First-principles data

Compound & Symmetry & System & Method & Remark & Result \\
\hline
parallel bilayer of GaSe-type AlS on H-MoTe2 in AbA CaaC stacking & - & bottom-up stacking notation, uppercase anions, strained into a commensurate 1×1 cell & rev-vdW-DF2 & not checked against measurements & valence band edge E$_v$ relative to the vacuum above the top surface -5.064 eV; vacuum-aligned CBM (top-side vacuum reference) -4.301 eV \\
ZrOsGe & P-62m & r2SCAN structure & GGA-PBEsol & - & G/A (ballistic) across (0001) 0.753 ×10¹⁵ S/m²; G/A (ballistic) across (10$\bar{1}$0) 0.252 ×10¹⁵ S/m²; G/A (ballistic) across (11$\bar{2}$0) 0.250 ×10¹⁵ S/m²; G/A (ballistic) across (10$\bar{1}$1) 0.662 ×10¹⁵ S/m² \\
wz-Al$_{0.67}$Sc$_{0.33}$N with a cation-site Y concentration of 16.7% & - & (0001) film, +3% biaxial strain, one Al$_{24}$Sc$_{16}$Y$_8$N$_{48}$ SQS & r2SCAN+rVV10 & not checked against measurements & unit-cell edge length a 3.506 angstrom; lattice constant c 4.767 angstrom \\
α-AlF$_3$ (01$\bar{1}$2) surface with one additional AlF$_3$ unit on it & - & reaction Al* + F* + C2H6(g) → Al(C2H5)* + HF(g) at the added Al atom (originally bonded to 5 F), 1.92 nm² supercell & r2SCAN+rVV10 & not checked against measurements & ligand-uptake reaction energy 1.96 eV \\
bond cleavage in gaseous MoF$_4$(NH$_2$)⁻ yielding MoF$_3$(NH$_2$)⁻ and a neutral F atom & - & - & ωB97M-V//ωB97X-D3(BJ) & not checked against measurements & D(0 K) 5.53 eV \\
Mo & Im-3m & free-standing 0.6 nm diameter [110] nanowire, 8 atoms per repeat & PBEsol on rescaled r2SCAN geometries & this method missed its lab check on elements' work functions & work function Φ 4.03 eV \\
the gas-phase reaction Al(CH3CH(CH2)CH3)2F → AlH(CH3CH(CH2)CH3)F + CH3C(CH2)CH3 & - & - & r2SCAN-D4//PBE0-D3(BJ) & the same calculation in ωB97M-V missed its lab check on main-group barriers; the saddle lies below the separated products & activation enthalpy of an individual reaction step at 298 K 95.5 kJ/mol \\
the gas-phase dissociative ionization e⁻ + Al(O)H → AlH⁺ + O + 2 e⁻ & - & - & CCSD(T)//ωB97X-D3(BJ) & not checked against measurements & thermochemical threshold E$_{th}$(0 K) 13.50 eV \\